DFT results

Within r2SCAN+DMFT at 600 K with no U on the anions, paramagnetic, at long wavelengths, Mn3Si2Se6 (P-31c) is found to have a long-wavelength index of refraction from dynamical mean-field theory of 2.568.
CaFe3Ti4O12 (Im-3) (double counting: fixed, bands: pbesol, kelvin: 600, wavelength: 633) was studied in PBEsol+DMFT at 600 K with no U on the anions and a fixed double counting, paramagnetic, at long wavelengths, where its long-wavelength index of refraction from dynamical mean-field theory equals 2.694.